{"compound": "hydrogenated amorphous silicon carbonitride (SiCN:H) with 39% H (modelled as Si36N22C28H54)", "system": "reaction Si-N + HCl → Si-Cl + H-N of one molecule with one Si-N bond, at one 1.77 Å bond picked for a low transition state, with the attacked Si bonded to 2 N and 2 C, and the leaving N to 1 H and 2 Si at angles of 116° and 118° to the bond", "method": "PBE0-D3(BJ) on r²SCAN+rVV10 geometries", "remark": "the glass is a bond-switching model", "calculated electronic gap of the cell at k = 0 before the gas molecule enters [eV]": 5.49}